{"compound": "amorphous SiO2 film surface with an areal OH density of 4.1/nm²", "system": "reaction [C6H4N3]* + HfCp(NMe2)3 → NMe2* + [C6H4N3]Hf(C5H5)(NMe2)2 (HfCp(NMe2)3 = (cyclopentadienyl)tris(dimethylamido)hafnium) at a full inhibitor layer of benzotriazole (bound by benzotriazole + OH* → C6H4N3* + H2O; 2.1 per nm²), less one molecule per cell,, lateral cell area 1.45 nm², under 10 Pa of gas", "method": "transition-state theory on optB88-vdW//r²SCAN+rVV10", "remark": "not checked against measurements; an unconfirmed saddle; one patch of a glass that a learned potential made; the reference layer relaxed to a lower form; the slab has a lower form; with estimated vibrations", "common logarithm of the forward reaction rate coefficient (per second, from the adsorbed state) at 250 °C": 0.9}